With r2SCAN meta-GGA, we obtain for an extra Sr atom in porous organosilicate glass (SiCOH) with two methyl groups to three Si (charge +1, mean over cells' lowest sites) (remark: the glass is a bond-switching model) a q_Bader(Sr) of 1.09 e and a net spin moment of 1 μB.